{"formula": "Zn₇Ga₂Ge₃O₁₆", "sg": "No. 3", "case": "Hᵢ center", "xc": "the study of a defect in DD-RSH-CAM (with r2SCAN's lattice and size correction)", "DD-RSH-CAM donor ionization energy of interstitial hydrogen (level below E_C) [eV]": 0.44, "defect acceptor level above the VBM (DD-RSH-CAM) [eV]": 4.90, "DD-RSH-CAM depth of the defect's deepest level from the nearer band edge [eV]": 0.44, "DD-RSH-CAM formation energy of H_i⁺ at the VBM referenced to H₂ gas [eV]": -2.60}
{"formula": "K3TlNbO3F3", "sg": "I4mm", "case": "interstitial H", "xc": "the study of a defect in DD-RSH-CAM (on r2SCAN+rVV10's structures)", "DD-RSH-CAM donor ionization energy of interstitial hydrogen (level below E_C) [eV]": 0.07, "defect acceptor level above the VBM (DD-RSH-CAM) [eV]": 4.37, "DD-RSH-CAM depth of the defect's deepest level from the nearer band edge [eV]": 0.07}
{"formula": "arsenic pentoxide", "sg": "No. 15", "case": "Hᵢ center", "xc": "the study of a defect in DD-RSH-CAM (with r2SCAN+rVV10's lattice and size correction)", "DD-RSH-CAM donor ionization energy of interstitial hydrogen (level below E_C) [eV]": 0.67, "defect acceptor level above the VBM (DD-RSH-CAM) [eV]": 5.24, "DD-RSH-CAM depth of the defect's deepest level from the nearer band edge [eV]": 0.67, "DD-RSH-CAM formation energy of H_i⁺ at the VBM referenced to H₂ gas [eV]": -4.27}
{"formula": "Tl₂GeO₃", "sg": "No. 14", "case": "Hᵢ center", "xc": "the study of a defect in DD-RSH-CAM (with r2SCAN+rVV10's lattice and size correction)", "DD-RSH-CAM donor ionization energy of interstitial hydrogen (level below E_C) [eV]": 0.30, "defect acceptor level above the VBM (DD-RSH-CAM) [eV]": 3.65, "DD-RSH-CAM depth of the defect's deepest level from the nearer band edge [eV]": 0.30, "DD-RSH-CAM formation energy of H_i⁺ at the VBM referenced to H₂ gas [eV]": -2.32}
{"formula": "Li3Cd2SbO6", "sg": "Fddd", "case": "interstitial H", "xc": "a hydrogen-like model (on r2SCAN's band mass)", "remark": "a hydrogen-like estimate", "DD-RSH-CAM donor ionization energy of interstitial hydrogen (level below E_C) [eV]": 0.01, "DD-RSH-CAM depth of the defect's deepest level from the nearer band edge [eV]": 0.01}
{"formula": "MgInO(PO₄)", "sg": "No. 2", "case": "Hᵢ center", "xc": "the study of a defect in DD-RSH-CAM (with r2SCAN+rVV10's lattice and size correction)", "DD-RSH-CAM donor ionization energy of interstitial hydrogen (level below E_C) [eV]": 1.19, "defect acceptor level above the VBM (DD-RSH-CAM) [eV]": 6.17, "DD-RSH-CAM depth of the defect's deepest level from the nearer band edge [eV]": 1.19, "DD-RSH-CAM formation energy of H_i⁺ at the VBM referenced to H₂ gas [eV]": -4.05}
{"formula": "Li₂HgSiO₄", "sg": "No. 31", "case": "Hᵢ center", "xc": "the study of a defect in DD-RSH-CAM (with r2SCAN's lattice and size correction)", "DD-RSH-CAM donor ionization energy of interstitial hydrogen (level below E_C) [eV]": 0.25, "defect acceptor level above the VBM (DD-RSH-CAM) [eV]": 4.50, "DD-RSH-CAM depth of the defect's deepest level from the nearer band edge [eV]": 0.25, "DD-RSH-CAM formation energy of H_i⁺ at the VBM referenced to H₂ gas [eV]": -2.85}
{"formula": "ordered Zn₂Ge₀.₅Si₀.₅O₄", "sg": "No. 216", "case": "Hᵢ center", "xc": "the study of a defect in DD-RSH-CAM (with r2SCAN's lattice and size correction)", "DD-RSH-CAM donor ionization energy of interstitial hydrogen (level below E_C) [eV]": 0.61, "defect acceptor level above the VBM (DD-RSH-CAM) [eV]": 4.96, "DD-RSH-CAM depth of the defect's deepest level from the nearer band edge [eV]": 0.61, "DD-RSH-CAM formation energy of H_i⁺ at the VBM referenced to H₂ gas [eV]": -2.71}
{"formula": "(N₂)(N₂O₄)", "sg": "No. 14", "case": "Hᵢ center", "xc": "the study of a defect in DD-RSH-CAM (in r2SCAN+rVV10's lattice)", "DD-RSH-CAM donor ionization energy of interstitial hydrogen (level below E_C) [eV]": 5.62, "defect acceptor level above the VBM (DD-RSH-CAM) [eV]": 7.01, "DD-RSH-CAM depth of the defect's deepest level from the nearer band edge [eV]": 3.07, "DD-RSH-CAM formation energy of H_i⁺ at the VBM referenced to H₂ gas [eV]": -3.31}
{"formula": "ZnInF₃", "sg": "No. 221", "case": "Hᵢ center", "xc": "the study of a defect in DD-RSH-CAM (with r2SCAN's lattice and size correction)", "DD-RSH-CAM donor ionization energy of interstitial hydrogen (level below E_C) [eV]": 1.50, "defect acceptor level above the VBM (DD-RSH-CAM) [eV]": 3.04, "DD-RSH-CAM depth of the defect's deepest level from the nearer band edge [eV]": 1.50, "DD-RSH-CAM formation energy of H_i⁺ at the VBM referenced to H₂ gas [eV]": -1.04}
{"formula": "BeIn₂SiO₆", "sg": "No. 14", "case": "Hᵢ center", "xc": "the study of a defect in DD-RSH-CAM (with r2SCAN's lattice and size correction)", "DD-RSH-CAM donor ionization energy of interstitial hydrogen (level below E_C) [eV]": 0.05, "DD-RSH-CAM depth of the defect's deepest level from the nearer band edge [eV]": 0.05, "DD-RSH-CAM formation energy of H_i⁺ at the VBM referenced to H₂ gas [eV]": -3.99}
{"formula": "Na₂HgSiO₄", "sg": "No. 7", "case": "Hᵢ center", "xc": "the study of a defect in DD-RSH-CAM (with r2SCAN's lattice and size correction)", "DD-RSH-CAM donor ionization energy of interstitial hydrogen (level below E_C) [eV]": 0.67, "defect acceptor level above the VBM (DD-RSH-CAM) [eV]": 4.49, "DD-RSH-CAM depth of the defect's deepest level from the nearer band edge [eV]": 0.67, "DD-RSH-CAM formation energy of H_i⁺ at the VBM referenced to H₂ gas [eV]": -3.24}
{"formula": "Hf₅Sn₇O₂₄", "sg": "No. 1", "case": "Hᵢ center", "xc": "the study of a defect in DD-RSH-CAM (with r2SCAN+rVV10's lattice and size correction)", "DD-RSH-CAM donor ionization energy of interstitial hydrogen (level below E_C) [eV]": 0.27, "defect acceptor level above the VBM (DD-RSH-CAM) [eV]": 5.85, "DD-RSH-CAM depth of the defect's deepest level from the nearer band edge [eV]": 0.27, "DD-RSH-CAM formation energy of H_i⁺ at the VBM referenced to H₂ gas [eV]": -3.55}